Relaxed structures from a DFT study of Ag on Zn's site next to Si on Zn's site in ZnO (P63mc)

They can include metastable forms, forms that only their symmetry keeps from distorting, and reference structures, such as a clean host or a free molecule. Many lattices were held, and may come from another functional. Learned potentials proposed many of the starting structures, and made any amorphous part.

A supercell with the defect (1 Ag, 36 O, 1 Si and 34 Zn atoms, charge +1), relaxed in r2SCAN:
72
Lattice="1.6177 -8.4059 -5.2115 -1.6177 8.4059 -5.2115 9.7063 0 -5.2115" pbc="T T T"
O 8.085 -0.917 -13.661
Zn 9.71 -1.864 -13.016
Zn 8.16 0.917 -13.012
O 8.016 0.947 -11.077
O 6.473 3.718 -11.086
O 8.054 6.558 -11.061
O 8.115 -4.997 -10.955
O 9.639 -1.965 -11.045
O 6.518 -1.891 -11.025
O 4.883 0.907 -11.047
Zn 3.232 1.858 -10.503
Zn 6.433 -3.752 -10.407
Zn 9.739 -3.776 -10.398
Zn 4.873 -0.961 -10.413
Zn 1.616 -0.949 -10.443
Zn 8.104 -0.908 -10.412
Zn 6.442 1.876 -10.399
Zn 4.869 4.672 -10.418
Zn 8.074 4.685 -10.42
O 8.112 -6.558 -8.762
O 3.254 -3.717 -8.459
O 6.495 -3.743 -8.454
O 1.602 -0.964 -8.481
O -0.027 1.912 -8.476
O 3.24 1.85 -8.484
O 1.603 4.687 -8.476
O 9.697 -3.759 -8.444
O 4.865 -0.917 -8.424
O 8.097 -0.91 -8.418
O 6.477 1.871 -8.431
O 4.896 4.666 -8.439
O 8.07 4.665 -8.433
O 4.885 -6.527 -8.141
Zn 1.641 -4.65 -7.863
Zn 1.607 0.923 -7.887
Zn 3.227 3.732 -7.873
Zn 6.473 -7.52 -7.803
Zn 8.088 -4.661 -7.823
Zn 4.852 -4.637 -7.787
Zn 3.227 -1.85 -7.84
Zn 6.476 -1.868 -7.824
Zn 9.712 -1.878 -7.826
Zn 8.088 0.945 -7.845
Zn 4.841 0.951 -7.84
Zn 6.478 3.723 -7.84
Zn 0.022 3.757 -7.788
Zn 1.63 6.54 -7.819
Zn 4.869 6.519 -7.784
O 1.282 0.739 -5.996
O 3.254 3.902 -5.952
O 1.625 -4.645 -5.881
O 3.254 -1.816 -5.856
O 1.623 6.566 -5.85
O 3.183 -7.483 -5.827
O 4.859 -4.639 -5.796
O 6.487 -1.868 -5.848
O 5.298 0.957 -5.825
O -0.014 3.758 -5.819
O 7.932 1.092 -5.733
Zn 1.671 -6.467 -5.208
Zn 3.24 -3.694 -5.23
Zn 1.575 -0.989 -5.218
Zn 8.075 -0.959 -5.191
Zn 4.87 -0.947 -5.206
Ag 3.075 1.754 -5.184
Si 6.531 1.831 -5.217
Zn -0.044 1.884 -5.211
Zn 1.64 4.678 -5.232
O 1.615 -0.951 -3.243
O 4.89 -0.943 -3.244
O -0.015 1.867 -3.218
Zn 1.615 0.917 -2.615

A supercell with the defect (1 Ag, 36 O, 1 Si and 34 Zn atoms, charge +1), relaxed in HSE06:
72
Lattice="1.6177 -8.4059 -5.2115 -1.6177 8.4059 -5.2115 9.7063 0 -5.2115" pbc="T T T"
O 8.084 -0.921 -13.661
Zn 9.709 -1.87 -13.018
Zn 8.159 0.913 -13.019
O 8.025 0.944 -11.082
O 6.472 3.715 -11.092
O 8.053 6.557 -11.059
O 8.114 -5.001 -10.953
O 9.646 -1.962 -11.045
O 6.518 -1.888 -11.026
O 4.883 0.909 -11.049
Zn 3.231 1.856 -10.498
Zn 9.743 -3.773 -10.397
Zn 6.425 -3.745 -10.404
Zn 4.87 -0.959 -10.418
Zn 1.611 -0.946 -10.436
Zn 8.106 -0.911 -10.415
Zn 6.449 1.872 -10.412
Zn 4.868 4.665 -10.421
Zn 8.073 4.682 -10.424
O 8.11 -6.559 -8.767
O 3.25 -3.718 -8.454
O 6.488 -3.745 -8.452
O 1.601 -0.964 -8.473
O -0.025 1.908 -8.471
O 3.243 1.85 -8.477
O 1.599 4.686 -8.476
O 9.697 -3.758 -8.444
O 4.863 -0.92 -8.426
O 8.094 -0.912 -8.419
O 6.478 1.869 -8.441
O 4.898 4.664 -8.44
O 8.069 4.661 -8.434
O 4.874 -6.533 -8.145
Zn 1.638 -4.655 -7.861
Zn 1.608 0.922 -7.875
Zn 8.084 0.944 -7.852
Zn 3.226 3.735 -7.876
Zn 6.458 -7.523 -7.805
Zn 8.086 -4.655 -7.83
Zn 4.846 -4.644 -7.784
Zn 3.227 -1.852 -7.836
Zn 6.474 -1.869 -7.826
Zn 9.711 -1.876 -7.826
Zn 4.849 0.948 -7.85
Zn 6.478 3.717 -7.847
Zn 0.022 3.754 -7.789
Zn 1.625 6.538 -7.819
Zn 4.867 6.516 -7.785
O 1.319 0.759 -5.976
O 3.246 3.927 -5.957
O 1.624 -4.647 -5.878
O 3.257 -1.816 -5.851
O 3.18 -7.482 -5.819
O 4.857 -4.642 -5.793
O 6.49 -1.875 -5.849
O 5.307 0.954 -5.827
O -0.015 3.756 -5.819
O 1.617 6.573 -5.849
O 7.93 1.092 -5.731
Zn 1.667 -6.467 -5.203
Zn 3.24 -3.695 -5.23
Zn 1.581 -0.979 -5.218
Zn 4.879 -0.953 -5.204
Zn 8.073 -0.965 -5.19
Ag 3.113 1.794 -5.191
Si 6.532 1.83 -5.217
Zn -0.037 1.88 -5.215
Zn 1.63 4.687 -5.228
O 1.613 -0.95 -3.24
O 4.887 -0.946 -3.243
O -0.018 1.865 -3.218
Zn 1.607 0.915 -2.606

A supercell with the defect (1 Ag, 36 O, 1 Si and 34 Zn atoms, charge +1), relaxed in PBEsol:
72
Lattice="1.6177 -8.4059 -5.2115 -1.6177 8.4059 -5.2115 9.7063 0 -5.2115" pbc="T T T"
O 8.086 -0.918 -13.66
Zn 9.712 -1.864 -13.017
Zn 8.161 0.918 -13.013
O 8.024 0.946 -11.077
O 6.472 3.72 -11.086
O 8.054 6.559 -11.062
O 8.114 -4.983 -10.96
O 9.645 -1.961 -11.046
O 6.516 -1.89 -11.026
O 4.883 0.907 -11.048
Zn 3.235 1.859 -10.501
Zn 9.743 -3.773 -10.397
Zn 6.427 -3.75 -10.405
Zn 4.872 -0.96 -10.413
Zn 1.617 -0.948 -10.445
Zn 8.106 -0.91 -10.415
Zn 6.446 1.876 -10.403
Zn 4.868 4.673 -10.415
Zn 8.075 4.686 -10.422
O 8.112 -6.555 -8.752
O 3.253 -3.718 -8.458
O 6.493 -3.738 -8.453
O 1.603 -0.965 -8.484
O -0.025 1.91 -8.48
O 3.241 1.853 -8.486
O 1.606 4.684 -8.473
O 9.699 -3.757 -8.445
O 4.862 -0.917 -8.425
O 8.096 -0.911 -8.422
O 6.475 1.87 -8.434
O 4.893 4.665 -8.437
O 8.072 4.665 -8.436
O 4.893 -6.521 -8.144
Zn 1.64 -4.652 -7.861
Zn 1.611 0.924 -7.896
Zn 8.087 0.944 -7.851
Zn 3.228 3.729 -7.863
Zn 6.475 -7.523 -7.803
Zn 8.088 -4.654 -7.823
Zn 4.853 -4.63 -7.784
Zn 3.227 -1.851 -7.838
Zn 6.475 -1.863 -7.823
Zn 9.712 -1.876 -7.826
Zn 4.84 0.952 -7.837
Zn 6.479 3.723 -7.844
Zn 0.023 3.754 -7.791
Zn 1.63 6.537 -7.817
Zn 4.87 6.519 -7.784
O 1.289 0.739 -6.005
O 1.627 -4.647 -5.881
O 3.255 -1.822 -5.856
O 3.253 3.882 -5.94
O 3.188 -7.482 -5.832
O 4.861 -4.64 -5.796
O 6.483 -1.867 -5.848
O 5.275 0.961 -5.827
O -0.014 3.758 -5.822
O 1.624 6.562 -5.849
O 7.935 1.084 -5.741
Zn 1.671 -6.471 -5.212
Zn 3.242 -3.698 -5.226
Zn 1.585 -0.986 -5.217
Zn 8.073 -0.964 -5.19
Zn 4.866 -0.942 -5.203
Ag 3.033 1.752 -5.152
Si 6.525 1.833 -5.219
Zn -0.037 1.886 -5.212
Zn 1.641 4.673 -5.229
O 1.617 -0.95 -3.243
O 4.889 -0.946 -3.243
O -0.013 1.867 -3.221
Zn 1.619 0.92 -2.62

A supercell with the defect (1 Ag, 36 O, 1 Si and 34 Zn atoms, charge +1), relaxed in RPBE:
72
Lattice="1.6177 -8.4059 -5.2115 -1.6177 8.4059 -5.2115 9.7063 0 -5.2115" pbc="T T T"
O 8.086 -0.905 -13.656
Zn 9.713 -1.85 -13.012
Zn 8.165 0.932 -13.001
O 7.996 0.957 -11.067
O 6.47 3.725 -11.075
O 8.05 6.566 -11.065
O 9.629 -1.974 -11.042
O 6.52 -1.904 -11.017
O 4.884 0.902 -11.048
O 8.115 -4.987 -10.949
Zn 1.626 -0.958 -10.461
Zn 3.233 1.857 -10.517
Zn 6.435 -3.771 -10.412
Zn 9.737 -3.784 -10.392
Zn 4.881 -0.964 -10.405
Zn 8.105 -0.899 -10.411
Zn 6.426 1.888 -10.376
Zn 4.867 4.684 -10.408
Zn 8.072 4.696 -10.417
O 8.119 -6.552 -8.751
O 3.262 -3.714 -8.465
O 6.506 -3.737 -8.455
O 1.604 -0.964 -8.498
O -0.029 1.922 -8.493
O 3.24 1.853 -8.5
O 1.613 4.687 -8.475
O 9.7 -3.761 -8.437
O 4.868 -0.908 -8.416
O 8.1 -0.904 -8.416
O 6.471 1.876 -8.409
O 4.892 4.669 -8.426
O 8.071 4.675 -8.43
O 4.912 -6.513 -8.167
Zn 1.644 -4.639 -7.871
Zn 1.608 0.929 -7.919
Zn 3.229 3.726 -7.862
Zn 6.498 -7.514 -7.805
Zn 8.09 -4.668 -7.812
Zn 4.863 -4.623 -7.791
Zn 6.48 -1.865 -7.824
Zn 9.712 -1.879 -7.83
Zn 3.227 -1.846 -7.848
Zn 8.089 0.948 -7.836
Zn 4.828 0.959 -7.819
Zn 6.482 3.735 -7.825
Zn 0.03 3.76 -7.786
Zn 1.641 6.543 -7.82
Zn 4.876 6.526 -7.776
O 1.213 0.708 -6.038
O 1.627 -4.641 -5.89
O 3.25 -1.816 -5.863
O 3.266 3.816 -5.927
O 3.189 -7.49 -5.848
O 4.863 -4.637 -5.799
O 6.481 -1.857 -5.845
O 5.274 0.977 -5.81
O -0.013 3.764 -5.815
O 1.638 6.548 -5.849
O 7.93 1.092 -5.734
Zn 1.676 -6.47 -5.228
Zn 3.242 -3.695 -5.232
Zn 1.573 -1.001 -5.217
Zn 4.858 -0.935 -5.206
Zn 8.074 -0.946 -5.19
Ag 3.004 1.653 -5.184
Si 6.527 1.837 -5.211
Zn -0.058 1.895 -5.204
Zn 1.662 4.655 -5.237
O 1.622 -0.953 -3.243
O 4.897 -0.941 -3.244
O -0.01 1.871 -3.214
Zn 1.634 0.926 -2.64
